[DFT-PBEsol] tetragonal LaRu₂P₂ [I4/mmm], (101) surface plane, slab thickness = 3.8 Å: N(E) within ~0.2 eV of EF = 1.181 states/eV per atom
[DFT (LDA)] orthorhombic ZrNiSi₂ [Pmn2₁], (010) surface plane, slab thickness = 5.7 Å: E_surf = 2.54 J m⁻²
[HSE06@PBE] trigonal Cd₂SSe [P3m1], (112̄0) surface plane, slab thickness = 8.4 Å: ionization potential = 6.58 eV
[DFT-PBE] tetragonal LaNi₂Si₂ [I4/mmm] (remark: doubtful: it includes the strain energy of another functional's geometry): E_f = -0.74 eV atom⁻¹